SiF₃ adsorbed on Mo(321) with an Si precoverage of 16.2 nm⁻², 1.11 nm² cell by rev-vdW-DF2 -> net charge of the adsorbed species by Bader analysis -0.24 e, work function shift upon adsorption 0.33 eV, top harmonic vibrational frequency of the adsorbed species 896 cm⁻¹
SiClI₂(ads) on the mixed Si–Ti termination of C54-TiSi₂(131) (unit cell edges a < b < c) by rev-vdW-DF2 (remark: some starts fell apart, so it may be short-lived) -> net charge of the adsorbed species by Bader analysis -0.75 e, work-function difference between the surface with and without the adsorbate, one adsorbate per 1.11 nm² 0.43 eV, top harmonic vibrational frequency of the adsorbed species 481 cm⁻¹
adsorbed W(CO)₆ on the O-terminated TiN(111) surface, where O fully occupies the next N layer and every third O carries one H, coverage 1.08 per nm², intact by r²SCAN+rVV10 (remark: an idealized termination) -> net charge of the adsorbed species by Bader partitioning 0.00 e, Δφ upon adsorption -0.31 eV
Ir(EtCp)(chd) adsorbed on Ir(211) precovered with 1.6 (EtCp) per nm², 1.82 nm² cell, chd: 1,3-cyclohexadiene by rev-vdW-DF2 -> net charge of the adsorbed species by Bader analysis -0.43 e, work function shift upon adsorption -0.35 eV, top harmonic vibrational frequency of the adsorbed species 3067 cm⁻¹
SiH₂I₂(ads) on bare β-phase Ga₂O₃(010), coverage 0.73 per nm², intact by r²SCAN+rVV10 (remark: partly dissociated, with a bond stretched by over 18%; the surface is metastable, as it has a lower form; at best metastable, as a reacted form is lower in r2SCAN+rVV10) -> net charge of the adsorbed species by Bader partitioning 0.54 e, vacuum energy level shift on adsorption -0.12 eV
adsorbed CH₃CCHCCH₃ on Co/Si-terminated CoSi(100) by rev-vdW-DF2 -> net charge of the adsorbed species by Bader analysis -1.57 e, work-function difference between the surface with and without the adsorbate, one adsorbate per 1.17 nm² -0.41 eV, top harmonic vibrational frequency of the adsorbed species 2977 cm⁻¹
C₂H₂ adsorbed on Rh(111) with an B precoverage of 23.8 nm⁻², 1.01 nm² cell by rev-vdW-DF2 (remark: the surface itself rearranges; the layer rearranges into a lower form than its reference; the layer has a lower arrangement that the search missed) -> net charge of the adsorbed species by Bader analysis -1.25 e, work function shift upon adsorption -0.34 eV, top harmonic vibrational frequency of the adsorbed species 3042 cm⁻¹
NF3 adsorbed on bare Ge(100), with buckled dimers (p(2×2)), coverage 0.78 per nm², intact by r²SCAN+rVV10 (remark: at best metastable, as a reacted form is lower in r2SCAN+rVV10) -> net charge of the adsorbed species by Bader partitioning -0.02 e, vacuum energy level shift on adsorption -0.17 eV
TiF₄ adsorbed on Ru(0001)-(2×2)-O with 0.25 ML O in hcp hollows, coverage 0.99 per nm², intact by r²SCAN+rVV10 (remark: a bond of the surface opens) -> net charge of the adsorbed species by Bader partitioning -0.27 e, Δφ upon adsorption 0.68 eV
SiPh(OMe)3 adsorbed on Si(100)-(2×1), with one OH and one H on each dimer, and every OH on the same side of the row, coverage 0.42 per nm², intact by r²SCAN+rVV10 -> net charge of the adsorbed species by Bader partitioning 0.06 e, vacuum energy level shift on adsorption -0.45 eV
EtSH adsorbed on bare θ-TaN(0001), ending in Ta, coverage 1.12 per nm², intact by r²SCAN+rVV10 (remark: the surface is metastable, as it has a lower form; at best metastable, as a reacted form is lower in r2SCAN+rVV10) -> net charge of the adsorbed species by Bader partitioning -0.41 e, Δφ upon adsorption -1.16 eV
CH₂CCHCHCHCHCC on the Si-terminated PtSi(011) surface (axes b < a < c) by rev-vdW-DF2 -> net charge of the adsorbed species by Bader analysis -2.01 e, work-function difference between the surface with and without the adsorbate, one adsorbate per 1.58 nm² -0.52 eV, top harmonic vibrational frequency of the adsorbed species 3062 cm⁻¹
adsorbed CH₂NH₂ on Hf/N-terminated HfN(100) by rev-vdW-DF2 (remark: the program warned about an electronic state) -> net charge of the adsorbed species by Bader analysis -0.62 e, work-function difference between the surface with and without the adsorbate, one adsorbate per 1.03 nm² -0.12 eV, top harmonic vibrational frequency of the adsorbed species 3372 cm⁻¹
surface-bound Mo(OH)Cl₂ on (001)-oriented, Mo/N-terminated beta-phase Mo₂N by rev-vdW-DF2 (remark: some starts fell apart, so it may be short-lived) -> net charge of the adsorbed species by Bader analysis -0.97 e, work-function difference between the surface with and without the adsorbate, one adsorbate per 1.08 nm² 0.21 eV, top harmonic vibrational frequency of the adsorbed species 3546 cm⁻¹
Al(NMe2)3 adsorbed on bare α-Al2O3(0001), coverage 0.73 per nm², intact by r²SCAN+rVV10 (remark: partly dissociated, with a bond stretched by over 18%) -> net charge of the adsorbed species by Bader partitioning 0.06 e, vacuum energy level shift on adsorption -0.62 eV
SiI adsorbed on Ru/Si-terminated CsCl-type RuSi(110) by rev-vdW-DF2 -> net charge of the adsorbed species by Bader analysis 0.43 e, work-function difference between the surface with and without the adsorbate, one adsorbate per 0.97 nm² -0.21 eV, top harmonic vibrational frequency of the adsorbed species 479 cm⁻¹
Co(CH₃CH(CH₃)NCHCHNC(CH₃)CH₃) adspecies on (110)-oriented CoAl ending in a mixed Al/Co layer by rev-vdW-DF2 -> net charge of the adsorbed species by Bader analysis -0.90 e, work-function difference between the surface with and without the adsorbate, one adsorbate per 1.6 nm² -1.16 eV, top harmonic vibrational frequency of the adsorbed species 3057 cm⁻¹
H adatom on clean rutile GeO₂(110), coverage 0.93 per nm² by r²SCAN+rVV10 (remark: a self-trapped state could be lower; the gap nearly closes, so it's sensitive to the cell and method) -> net charge of the adsorbed species by Bader partitioning 0.62 e, vacuum energy level shift on adsorption -0.97 eV, adsorbate magnetic moment, Hirshfeld spin analysis, magnitude 0.00 μB
AlMe2Cl adsorbed on bare monoclinic HfO2(001), coverage 0.95 per nm², intact by r²SCAN+rVV10 (remark: the surface is metastable, as it has a lower form; a bond of the surface opens) -> net charge of the adsorbed species by Bader partitioning 0.14 e, vacuum energy level shift on adsorption 0.29 eV
CH₃C(CH₂)(CH₃)NH₂ adsorbate on Cu(111) by rev-vdW-DF2 -> net charge of the adsorbed species by Bader analysis -0.17 e, work-function difference between the surface with and without the adsorbate, one adsorbate per 0.9 nm² -1.13 eV, top harmonic vibrational frequency of the adsorbed species 3376 cm⁻¹
adsorbed CCHCHCHCC on Al/Sc-terminated Al₃Sc(111) by rev-vdW-DF2 -> net charge of the adsorbed species by Bader analysis -3.01 e, work-function difference between the surface with and without the adsorbate, one adsorbate per 1.16 nm² -0.21 eV, top harmonic vibrational frequency of the adsorbed species 3078 cm⁻¹
SiBr4 adsorbed on bare RuAl(110), coverage 1.00 per nm², intact by r²SCAN+rVV10 (remark: at best metastable, as a reacted form is lower in r2SCAN+rVV10) -> net charge of the adsorbed species by Bader partitioning -0.05 e, Δφ upon adsorption -0.74 eV
MgCp2 adsorbed on bare anatase TiO2(101), coverage 0.86 per nm², intact by r²SCAN+rVV10 (remark: partly dissociated, with a bond stretched by over 18%) -> net charge of the adsorbed species by Bader partitioning 0.27 e, vacuum energy level shift on adsorption -0.20 eV
NiF surface species on a NiSi₂(111) slab with silicon termination by rev-vdW-DF2 -> net charge of the adsorbed species by Bader analysis -0.54 e, work-function difference between the surface with and without the adsorbate, one adsorbate per 1.15 nm² 0.86 eV, top harmonic vibrational frequency of the adsorbed species 537 cm⁻¹
CoCp adsorbed on Co/Si-terminated CoSi2(110) by rev-vdW-DF2 -> net charge of the adsorbed species by Bader analysis -0.74 e, work-function difference between the surface with and without the adsorbate, one adsorbate per 1.21 nm² -0.70 eV, top harmonic vibrational frequency of the adsorbed species 3120 cm⁻¹
Al atom adsorbed on the Ni(111) surface by rev-vdW-DF2 -> net charge of the adsorbed species by Bader analysis 0.99 e, work-function difference between the surface with and without the adsorbate, one adsorbate per 0.85 nm² -0.48 eV, top harmonic vibrational frequency of the adsorbed species 277 cm⁻¹
atomic Ni adsorbed on Al/Ni-terminated NiAl(110) precovered with 6.4 O per nm², 0.94 nm² cell by rev-vdW-DF2 (remark: the search may have missed a lower arrangement of the layer) -> net charge of the adsorbed species by Bader analysis -0.61 e, work function shift upon adsorption -0.31 eV, top harmonic vibrational frequency of the adsorbed species 202 cm⁻¹
Ti(N(CH3)2) adsorbed on Si-terminated TiSi(210) (axes b < c < a) by rev-vdW-DF2 -> net charge of the adsorbed species by Bader analysis 0.44 e, work-function difference between the surface with and without the adsorbate, one adsorbate per 0.97 nm² -0.99 eV, top harmonic vibrational frequency of the adsorbed species 3014 cm⁻¹
SiCl₄ bound to hydroxylated bixbyite-phase In₂O₃(111), areal density of bridging OH 3.4/nm², coverage 0.56 per nm², intact by r²SCAN+rVV10 (remark: partly dissociated, with a bond stretched by over 18%; at best metastable, as a reacted form is lower in r2SCAN+rVV10; a bond of the surface opens) -> net charge of the adsorbed species by Bader partitioning 0.09 e, vacuum energy level shift on adsorption 0.97 eV
MoO₂Cl₂ on (2×1) Si₀.₅Ge₀.₅(100) with the dimer dangling bonds saturated by hydrogen, one H per dimer atom, coverage 0.82 per nm², intact by r²SCAN+rVV10 (remark: one random arrangement of the alloy; at best metastable, as a reacted form is lower in r2SCAN+rVV10) -> net charge of the adsorbed species by Bader partitioning -0.08 e, vacuum energy level shift on adsorption 0.09 eV
CH₂CH surface species on a Mo₃Si(110) slab with silicon termination by rev-vdW-DF2 -> net charge of the adsorbed species by Bader analysis -0.88 e, work-function difference between the surface with and without the adsorbate, one adsorbate per 1.35 nm² -0.14 eV, top harmonic vibrational frequency of the adsorbed species 3102 cm⁻¹
CF₄ on β-Si₃N₄(0001) with 6.0 F and 6.0 NH per nm², coverage 0.67 per nm², intact by r²SCAN+rVV10 -> net charge of the adsorbed species by Bader partitioning -0.01 e, vacuum energy level shift on adsorption -0.08 eV